Calculated properties

r²SCAN predicts that rhenium(VI) fluoride (space group I4/m) has a computed least direct gap of 0.33 eV.
r²SCANh predicts that SrCdO2 (space group R-3m) has a computed least direct gap of 3.61 eV, a density of 4.82 g/cm³ and an energy above competing phases of 184 meV/atom.
r²SCAN+U predicts that NiZrF6 (space group R-3) has a computed least direct gap of 5.45 eV.
r²SCAN gives Li2Ni3VO8 (space group R3m) a computed least direct gap of 0.61 eV.
HSEsol predicts that MgAl2Te4 (space group I-4) has a computed least direct gap of 2.87 eV, a density of 4.40 g/cm³ and an energy above competing phases of -23 meV/atom.
HSE gives BaSrCaWO6 (space group Cm) a computed least direct gap of 4.50 eV.
r²SCAN predicts that KAu3Se2 (space group C2/m) has a computed least direct gap of 2.43 eV.
r²SCAN0 gives Cs2NaLiF4 (space group Amm2) a computed least direct gap of 9.09 eV, a density of 4.10 g/cm³ and an energy above competing phases of 65 meV/atom.
PBE+U predicts that Co2Fe3AlO8 (space group R3m) has a computed least direct gap of 1.49 eV.
HSE gives Rb2NiPdF6 (space group P4/mmm) a computed least direct gap of 3.71 eV and a density of 4.97 g/cm³.
GGA-PBE predicts that cristobalite-type boron orthophosphate (space group I-4) has a computed least direct gap of 7.40 eV.
HSE gives PdPtSe2 (space group Pmna) a computed least direct gap of 0.84 eV.